{"compound": "rhombohedral NiSnO3", "space_group": "R3c", "method": "PBEsol+DMFT", "maximum long-time d-shell magnetic moment in the paramagnetic phase [Bohr magnetons]": 1.880, "largest instantaneous d-electron local moment [Bohr magnetons]": 1.913}
{"compound": "monoclinic ZnN6", "space_group": "C2", "method": "SOGGA", "cell volume per atom [Å³/atom]": 14.0}
{"compound": "tetragonal Pt2AuCu5", "space_group": "I4/mmm", "system": "neutral V_Pt, 32-atom cell, from the pure elements", "method": "DFT (r2SCAN)", "defect formation enthalpy ΔHf [eV]": 1.65}
{"compound": "Al6N4AsP", "space_group": "Cm", "method": "TM", "cell volume per atom [Å³/atom]": 13.1}
{"compound": "monoclinic Zr2Pt2TeS2Se5", "space_group": "Pm", "method": "hybrid DFT (HSE06)", "density of electronic states g(E) within roughly 0.4 eV on either side of the Fermi level [states/eV per atom]": 0.064}
{"compound": "tetragonal AgHg2InSe4", "space_group": "I-42m", "system": "neutral H_i, 32-atom cell, from the pure elements", "method": "vdW-DF3-opt2", "remark": "doubtful: it includes the strain energy of another functional's geometry", "defect formation enthalpy ΔHf [eV]": 1.12}
{"compound": "tetragonal Rb2CdCl2Br2", "space_group": "I4/mmm", "method": "DFT (PBEsol)", "formation enthalpy [eV atom⁻¹]": -1.60}
{"compound": "orthorhombic KNa2P", "space_group": "Pmmn", "system": "(0 1 0) slab, 16.0 Å film", "method": "DFT (PBEsol)", "CBM depth below vacuum [eV]": 2.26}
{"compound": "rhombohedral BaHfP2", "space_group": "R-3m", "system": "(11-20) slab, 5.8 Å film", "method": "DFT (PBEsol)", "work function Φ [eV]": 3.39}
{"compound": "tetragonal TaCu5", "space_group": "P4/mmm", "system": "(1 1 0) slab, 7.7 Å film", "method": "r2SCAN+D3(BJ)-ATM+SOC", "work function Φ [eV]": 4.53}
{"compound": "HfOsAs", "space_group": "P-62m", "system": "(10-10) surface, 22.5 Å film", "method": "DFT (PBEsol)", "remark": "doubtful: the cells may differ in a second way, such as a distortion that only some of them made, so their differences needn't come from the stated change", "surface energy [J/m^2]": 2.27}
{"compound": "tetragonal BaRuP", "space_group": "P4/nmm", "system": "(1 0 1) slab, 14.9 Å film", "method": "DFT (PBEsol)", "work function Φ [eV]": 3.22}
{"compound": "tetragonal Ir4CuAl5", "space_group": "P4/mmm", "system": "(1 0 1) slab, 8.8 Å film", "method": "DFT (r2SCAN)", "work function Φ [eV]": 4.17}
{"compound": "orthorhombic LaY4P5", "space_group": "Immm", "method": "DFT (PBEsol)", "cell volume per atom [Å³/atom]": 22.9}
{"compound": "tetragonal CaPd2Ag4", "space_group": "I4/mmm", "system": "neutral Ag_Pd, 28-atom cell, from the pure elements", "method": "DFT (r2SCAN)", "defect formation enthalpy ΔHf [eV]": 0.30}
{"compound": "rock-salt ZrN", "space_group": "Fm-3m", "system": "(110) surface, 9.7 Å film", "method": "optB86b-vdW", "density of electronic states g(E) within roughly 0.2 eV on either side of the Fermi level [states/eV per atom]": 0.415}